{"formula": "Pt₂PdSi", "sg": "Pnma, No. 62", "xc": "DFT-PBE", "formation energy [eV/atom]": -0.5}
{"formula": "Mn₂SeS", "sg": "P4mm, No. 99", "xc": "DFT-r2SCAN", "formation energy [eV/atom]": -1.0}
{"formula": "TaW₂N₂", "sg": "P6₃/mmc, No. 194", "xc": "DFT-r2SCAN", "formation energy [eV/atom]": -0.7}
{"formula": "NaCa₂IO₆", "sg": "P2₁/c, No. 14", "xc": "DFT-PBE", "formation energy [eV/atom]": -1.8}